Crystal & Symmetry & Theory & Remark & La$_{5}$TlSe$_{4}$–La$_{5}$TlS$_{4}$ mixing energy (I4/m endmembers as reference) [meV atom⁻¹] \\
\hline
La5TlSeS3 & Cm & BLYP & doubtful: it includes the strain energy of another functional's geometry & 3.578 \\